Computed values

TiBr₄-then-SiH₄ thermal ALD of TiSi₂ on Si/Ti-terminated C54 TiSi₂(131) (a < b < c) (doses: 10 Pa for 2 s then 100 Pa for 10 s, with 5 s purges) was studied in a mean-field microkinetic model on RPBE//rev-vdW-DF2 (worse than guessing on published processes) (remark: this model missed its lab check; some by-products' volatility is assumed; saturation is unsure, as dense layers rebuild the surface; etching; that may be false, as this functional puts deposition too far uphill; etching may be this functional's error), where its net Si atom uptake per ALD cycle at 400 °C equals -1.9 atoms/nm² and its net Ti atom uptake per ALD cycle at 400 °C equals -0.92 atoms/nm².